Simulation summary

HfSn2S2Se4 (C2/m), isolated sheet, thickness 1 layer / rVV10 (remark: doubtful: the gap is so narrow that the bands may be inverted) / directional harmonic mean hole mass ⟨1/m_h*⟩⁻¹: 0.273 m_0
K2CdSnS4 (C2) / r2SCAN+D3(BJ) / directional harmonic mean hole mass ⟨1/m_h*⟩⁻¹: 0.964 m_0
ordered In0.4Al0.2Ga0.4P0.8As0.2 (Cm) / DFT (r2SCAN) / directional harmonic mean hole mass ⟨1/m_h*⟩⁻¹: 0.345 m_0 / ΔH_mix relative to In2Al3P4As (Imm2) and In2Ga3P4As (Imm2): -0.940 meV/atom
Ba4Li3AgHf2S10 (P1) / DFT-PBEsol / directional harmonic mean hole mass ⟨1/m_h*⟩⁻¹: 0.732 m_0